DFT results

When two-step (AB) thermal ALD of Ru on single-crystal Ru(0001), A = Ru(PF3)5, B = O3 (doses: 10 Pa for 2 s then 100 Pa for 10 s, with 5 s purges) is calculated with a mean-field microkinetic model on optB88-vdW//rev-vdW-DF2 (worse than guessing on published processes) (remark: this model missed its lab check; no growth of Ru, with solid RuO2 favoured; that may be false, as this functional puts deposition too far uphill), the net Ru growth per cycle (100 °C) is 0.00 atoms/nm² and the net Ru growth per cycle (200 °C) is 0.021 atoms/nm².